Na2 Pu1 S4 Sc1 (P2/m, #10) / r²SCAN / E_f: -1.96 eV/atom
Hf3 Pd1 Pt12 (P4/mmm, #123) / r²SCAN / E_f: -0.88 eV/atom